{"compound": "trigonal ordered CaAuAs0.5P0.5", "space_group": "P3m1", "system": "+1.8% shear strain between [0001] and [11-20]", "method": "hybrid DFT (HSE06)", "remark": "doubtful", "theoretical energy band gap [eV]": 0.0}
{"compound": "orthorhombic YFeAl2", "space_group": "Cmcm", "method": "HSE12s", "remark": "doubtful: the cell isn't fully relaxed", "mean atomic volume [Å3/atom]": 20}